Simulation summary

C10H14Cu2I2N4Se2 [P2_1/c, no. 14], H monovacancy (VH), site 4e at 0.42 0.17 0.08
functional: r2SCAN+rVV10 with HSE06 band edges
remark: further charges may be stable
(-1/0) CTL above the VBM: 2.02 eV
(-1/0) CTL below the CBM: 1.53 eV

BN, S migration by the interstitial mechanism, hexagonal, charge -2
functional: HSE06 hybrid DFT
remark: this method missed its lab check
(0 0 1) in-plane migration barrier: 1.07 eV

Sc2Te0.75S2.25 [Fddd, no. 70], statistically disordered mixed crystal
functional: HSE06 hybrid DFT
calculated band gap: 1.20 eV

orthorhombic CaGe2O5(201) slab, O termination above CaGe2O2, from the bulk band edges
functional: r2SCAN meta-GGA
E_vac − E_VBM: 7.57 eV